diamond cubic Si, technetium on a lattice site (Tc_Si), charge 0, spin 1/2, about D2d symmetry, nucleus: Tc with 4 Si at 2.37 Å, part of the defect and with the most spin
functional: PBEsol on HSE06 geometries
remark: another electronic state than HSE06's; not a gapped ground state in this method
site spin magnetisation (Voronoi-cell integration): 0.019 electrons